formula  system  method  remark  result
SiHMe3 adsorbed on bare anatase TiO2(101)  molecular adsorption, coverage 0.86 nm⁻²  r²SCAN+rVV10  not checked against measurements  electronic adsorption energy ΔE_ads, exothermic negative -0.72 eV
ZnMe2 adsorbed on hydroxylated monoclinic HfO2(-111), with 2.3 terminal OH and 2.3 bridging OH per nm²  molecular adsorption, coverage 0.76 nm⁻²  r²SCAN+rVV10  not checked against measurements  electronic adsorption energy ΔE_ads, exothermic negative -1.19 eV
H2O2/α-cristobalite SiO2(101), surface groups: 2.4 OSiMe3 nm⁻² + 2.4 OH nm⁻²  molecular adsorption, coverage 0.61 nm⁻²  HSE06-D3//r²SCAN+rVV10  not checked against measurements; one of several forms of this termination; at best metastable, as a reacted form is lower in r2SCAN+rVV10  electronic adsorption energy ΔE_ads, exothermic negative -0.74 eV
Rh(EtCp)(cod) adsorbed on Rh(111)  cod: 1,5-cyclooctadiene  rev-vdW-DF2  this method missed its lab check  adsorbate binding energy (negative = attractive) -1.56 eV; formation energy referenced to solid Rh and gas-phase CH4 and H2 13.44 eV
adsorbed H2O on the O-terminated TiN(111) surface, where O fully occupies the next N layer and every third O carries one H  molecular adsorption, coverage 1.08 nm⁻²  RPA@PBEsol//r²SCAN+rVV10  not checked against measurements; an idealized termination  electronic adsorption energy ΔE_ads, exothermic negative -0.51 eV
SnCl4 adsorbed on the clean α-Al2O3(0001) surface  molecular adsorption, coverage 0.73 nm⁻²  HSE06-D3//r²SCAN+rVV10  not checked against measurements; partly dissociated, with a bond stretched by over 18%; at best metastable, as a reacted form is lower in r2SCAN+rVV10  electronic adsorption energy ΔE_ads, exothermic negative -2.79 eV
Ir(EtCp)(cod) adsorbed on Si-terminated IrSi(011) (axes b < a < c)  cod: 1,5-cyclooctadiene  r²SCAN+rVV10//rev-vdW-DF2  the same calculation in rev-vdW-DF2 missed its lab check  adsorbate binding energy (negative = attractive) -1.65 eV; formation energy referenced to solid Ir and gas-phase CH4 and H2 15.62 eV
Ru(dmbd)(CO)3 adsorbed on Al-terminated RuAl(100)  dmbd: 2,3-dimethylbutadiene  r²SCAN+rVV10//rev-vdW-DF2  the same calculation in rev-vdW-DF2 missed its lab check  adsorbate binding energy (negative = attractive) -1.24 eV; formation energy relative to Ru(s), CH4(g), H2O(g) and H2(g) 11.41 eV
pyridine adsorbed on fluorinated β-Ga2O3(010), with 2.9 terminal F and 8.7 bridging F per nm²  molecular adsorption, coverage 0.73 nm⁻²  HSE06-D3//r²SCAN+rVV10  not checked against measurements; the surface is metastable, as it has a lower form  electronic adsorption energy ΔE_ads, exothermic negative -2.07 eV
atomic Cl adsorbed on a free monolayer of MoSe2  coverage 0.66 per nm²  ωB97M-V//r²SCAN+rVV10  not checked against measurements  electronic adsorption energy ΔE_ads, exothermic negative -0.64 eV; binding energy relative to ½ Cl2 (negative = more stable than ½ Cl2) 0.61 eV
Br(ads) on Mo(110)  -  RPBE//rev-vdW-DF2  the same calculation in rev-vdW-DF2 missed its lab check  adsorbate binding energy (negative = attractive) -3.45 eV; formation energy with HBr(g) and H2(g) as reference states -1.86 eV
NH3 adsorbed on bare Si(100), with buckled dimers (p(2×2))  coverage 0.85 per nm², intact  CCSD(T)-corrected RPA+rSE//r²SCAN+rVV10  this method missed its lab check  electronic adsorption energy ΔE_ads, exothermic negative -1.63 eV
MoCl4 on Si-terminated Mo3Si(110)  -  RPBE//rev-vdW-DF2  the same calculation in rev-vdW-DF2 missed its lab check  adsorbate binding energy (negative = attractive) -1.45 eV; formation energy referenced to solid Mo and gas-phase HCl and H2 -2.14 eV
Hf(NMe2)4 adsorbed on Ge(100)-(2×1), with one OH and one H on each dimer, and every OH on the same side of the row  molecular adsorption, coverage 0.78 nm⁻²  rev-vdW-DF2//r²SCAN+rVV10  not checked against measurements; at best metastable, as a reacted form is lower in r2SCAN+rVV10  electronic adsorption energy ΔE_ads, exothermic negative -1.11 eV
atomic Cl adsorbed on β-Si3N4(0001) with 6.0 Si-H and 6.0 NH per nm²  adsorbate loading of 0.67 per nm²  RPBE-D3//r²SCAN+rVV10  not checked against measurements; the gap nearly closes, so it's sensitive to the cell and method  electronic adsorption energy ΔE_ads, exothermic negative -1.33 eV; binding energy relative to ½ Cl2 (negative = more stable than ½ Cl2) -0.04 eV
atomic H adsorbed on fluorinated monoclinic ZrO2(-111), with 18.0 F per nm²  adsorbate loading of 0.75 per nm²  r²SCAN+rVV10 in VASP  not checked against measurements; the surface is metastable, as it has a lower form; a bond of the surface opens  electronic adsorption energy ΔE_ads, exothermic negative -1.08 eV; binding energy relative to ½ H2 (negative = more stable than ½ H2) 1.26 eV